Simulation summary

wurtzite GaN (space group P63mc), Y on Ga's site, neutral, 1e20 defects/cm³ by HSE06 (partly with r2SCAN force constants) + T-matrix and Boltzmann transport (remark: the same calculation in r2SCAN missed its lab check; from a small supercell, whose images affect the defect strongly) → average inverse relaxation time for phonon-defect scattering at 1 THz 0.18 ns⁻¹, average inverse relaxation time for phonon-defect scattering at 1.5 THz 1.0 ns⁻¹, average inverse relaxation time for phonon-defect scattering at 2 THz 4.4 ns⁻¹, average inverse relaxation time for phonon-defect scattering at 3 THz 81 ns⁻¹, average inverse relaxation time for phonon-defect scattering at 4 THz 93 ns⁻¹, average inverse relaxation time for phonon-defect scattering at 6 THz 29 ns⁻¹
germanium, substitutional In (In(Ge)), N_defect = 1e20 cm^-3, charge state -1, free-carrier scattering omitted by PBEsol (partly with r2SCAN force constants) + T-matrix and Boltzmann transport (remark: the same calculation in r2SCAN missed its lab check on dopants that give free carriers; the host's gap nearly or wholly closes in this functional) → average inverse relaxation time for phonon-defect scattering at 0.5 THz 0.023 ns⁻¹, average inverse relaxation time for phonon-defect scattering at 1 THz 0.58 ns⁻¹, average inverse relaxation time for phonon-defect scattering at 1.5 THz 38 ns⁻¹, average inverse relaxation time for phonon-defect scattering at 2 THz 69 ns⁻¹, average inverse relaxation time for phonon-defect scattering at 3 THz 39 ns⁻¹, average inverse relaxation time for phonon-defect scattering at 4 THz 2.8 ns⁻¹
beta-Ga2O3 (space group C2/m), Na on Ga's site, octahedral Ga site, charge -2, no free-carrier scattering, 1e20 defects/cm³ by PBEsol (partly with r2SCAN force constants) + T-matrix and Boltzmann transport (remark: the same calculation in r2SCAN missed its lab check on dopants that give free carriers; the defect's scattering is probably a little low) → average inverse relaxation time for phonon-defect scattering at 1.5 THz 1.8 ns⁻¹, average inverse relaxation time for phonon-defect scattering at 2 THz 6.8 ns⁻¹, average inverse relaxation time for phonon-defect scattering at 3 THz 38 ns⁻¹, average inverse relaxation time for phonon-defect scattering at 4 THz 55 ns⁻¹, average inverse relaxation time for phonon-defect scattering at 6 THz 81 ns⁻¹
3C-silicon carbide, Pt atom occupying a C lattice site (Pt(C)), q = +1, 1 unpaired spin, defect density 1e20 cm⁻³, without phonon-carrier scattering by PBEsol (partly with r2SCAN force constants) + T-matrix and Boltzmann transport (remark: the same calculation in r2SCAN missed its lab check on dopants that give free carriers; the defect's scattering is probably a little low; leaves out scattering by the defect's spin or reorientation; from a small supercell, whose images affect the defect strongly; rough, as it relaxed to another structure than r2SCAN's; that move may be an artifact of one k-point; rough, as its distortion may be an artifact of one k-point) → average inverse relaxation time for phonon-defect scattering at 2 THz 240 ns⁻¹, average inverse relaxation time for phonon-defect scattering at 3 THz 200 ns⁻¹, average inverse relaxation time for phonon-defect scattering at 4 THz 31 ns⁻¹, average inverse relaxation time for phonon-defect scattering at 6 THz 49 ns⁻¹, average inverse relaxation time for phonon-defect scattering at 8 THz 130 ns⁻¹, average inverse relaxation time for phonon-defect scattering at 12 THz 140 ns⁻¹
C (space group Fd-3m), Re on C's site, charge -1, no free-carrier scattering, 1e20 defects/cm³ by r2SCAN + T-matrix and Boltzmann transport (remark: this method missed its lab check on dopants that give free carriers) → average inverse relaxation time for phonon-defect scattering at 4 THz 71 ns⁻¹, average inverse relaxation time for phonon-defect scattering at 6 THz 290 ns⁻¹, average inverse relaxation time for phonon-defect scattering at 8 THz 65 ns⁻¹, average inverse relaxation time for phonon-defect scattering at 12 THz 56 ns⁻¹, average inverse relaxation time for phonon-defect scattering at 16 THz 120 ns⁻¹, average inverse relaxation time for phonon-defect scattering at 24 THz 120 ns⁻¹
indium gallium zinc oxide (space group R3m, no. 160), P atom occupying an O lattice site (P(O)), ordered structure, O site coordinated by 3 Ga and 1 Zn, -1 charge state, electron-phonon scattering neglected, defect concentration 1×10²⁰ cm⁻³ by PBEsol (partly with r2SCAN force constants) + T-matrix and Boltzmann transport (remark: the same calculation in r2SCAN missed its lab check on dopants that give free carriers; the defect's scattering is probably a little low; the real, disordered material conducts heat much less well) → average inverse relaxation time for phonon-defect scattering at 0.5 THz 0.12 ns⁻¹, average inverse relaxation time for phonon-defect scattering at 1 THz 3.0 ns⁻¹, average inverse relaxation time for phonon-defect scattering at 1.5 THz 45 ns⁻¹, average inverse relaxation time for phonon-defect scattering at 2 THz 200 ns⁻¹, average inverse relaxation time for phonon-defect scattering at 3 THz 85 ns⁻¹, average inverse relaxation time for phonon-defect scattering at 4 THz 94 ns⁻¹
aluminum nitride, Ca atom occupying an Al lattice site (Ca(Al)), N_defect = 1e20 cm^-3, charge state -1, free-carrier scattering omitted by r2SCAN + T-matrix and Boltzmann transport (remark: this method missed its lab check on dopants that give free carriers; the defect's scattering is probably a little low) → average inverse relaxation time for phonon-defect scattering at 2 THz 0.80 ns⁻¹, average inverse relaxation time for phonon-defect scattering at 3 THz 6.7 ns⁻¹, average inverse relaxation time for phonon-defect scattering at 4 THz 70 ns⁻¹, average inverse relaxation time for phonon-defect scattering at 6 THz 170 ns⁻¹, average inverse relaxation time for phonon-defect scattering at 8 THz 93 ns⁻¹, average inverse relaxation time for phonon-defect scattering at 12 THz 62 ns⁻¹
α-alumina (space group R3̄c, no. 167), C atom occupying an Al lattice site (C(Al)), off-centre C configuration, q = +1, n_def = 1 × 10^20 cm^-3, phonon–electron scattering omitted by HSE06 (partly with r2SCAN force constants) + T-matrix and Boltzmann transport (remark: the same calculation in r2SCAN missed its lab check on dopants that give free carriers; the defect's scattering is probably a little low) → average inverse relaxation time for phonon-defect scattering at 2 THz 1.6 ns⁻¹, average inverse relaxation time for phonon-defect scattering at 3 THz 8.2 ns⁻¹, average inverse relaxation time for phonon-defect scattering at 4 THz 26 ns⁻¹, average inverse relaxation time for phonon-defect scattering at 6 THz 180 ns⁻¹, average inverse relaxation time for phonon-defect scattering at 8 THz 200 ns⁻¹, average inverse relaxation time for phonon-defect scattering at 12 THz 220 ns⁻¹